## 5-atom Mo nanocluster on the clean surface of hexagonal La$_{2}$O$_{3}$, (0001) orientation, most stable of the structures adsorbed flat
r2SCAN+rVV10 results
shortest Mo-Mo distance within the cluster: 2.13 Å
shortest distance to a surface O atom: 2.09 Å
net Bader charge on the cluster: 0.58 e
net Hirshfeld spin moment on the cluster: 0.3 μB
adhesion energy against the free cluster frozen in this shape (positive if bound): 7.49 eV